Within RPBE + transition-state theory with r2SCAN vibrations, pentatungsten trisilicide (I4/mcm, No. 140) (at stoichiometry) (remark: the same calculation in r2SCAN missed its lab check on diffusion in compounds; leaves out a mechanism that could be faster; a lower path may exist) is found to have an in-plane (basal) diffusion activation energy Q of W at 300 °C (net atomic transport, not tracer) of 4.59 eV, a common logarithm of the basal-plane net-transport diffusivity (not the tracer value) of tungsten in cm²/s at 100 °C of -62.1, a common logarithm of the basal-plane net-transport diffusivity (not the tracer value) of tungsten in cm²/s at 300 °C of -40.5 and a common logarithm of the basal-plane net-transport diffusivity (not the tracer value) of tungsten in cm²/s at 400 °C of -34.5.